Simulation summary

CoPd3Sn4 (P-3m1) by BLYP (remark: doubtful: it includes the strain energy of another functional's geometry) -> E_f -0.23 eV/atom
ZrGeO4 (Cmmm) by DFT (r2SCAN) -> E_f -2.71 eV/atom
SnGe3O8 (C2/m) by MACE-MPA-0 (machine-learned potential) -> E_f -1.76 eV/atom
V4N3 (I4/mmm) by DFT (r2SCAN) -> E_f -1.17 eV/atom
Cs3KAg2P2 (Pm) by PET-MAD-S 1.6+D3(BJ) (machine-learned potential) -> E_f -0.41 eV/atom
Zn6NAsBi2 (Fm-3m) by PET-OMat-S (machine-learned potential) -> E_f 0.28 eV/atom
CoPt6Mn5 (Cmmm) by DFT-PBEsol -> E_f -0.22 eV/atom
YRh2GaSn (P4/nmm) by DFT (r2SCAN) -> E_f -0.79 eV/atom
Pt3AgCu2Al2 (Pmmm) by DFT (r2SCAN) -> E_f -0.57 eV/atom
CoNi3 (I4/mmm) by RPA@PBEsol (remark: doubtful: it includes the strain energy of another functional's geometry) -> E_f -0.01 eV/atom
TiB (I41/amd) by PET-OMat-S (machine-learned potential) -> E_f -0.81 eV/atom; vs experiment: TiB (Pnma): formation enthalpy -160.25 kJ/mol (298 K)
SnGeSi10 (P3m1) by hybrid DFT (HSE06) (remark: doubtful: it includes the strain energy of another functional's geometry) -> E_f 0.06 eV/atom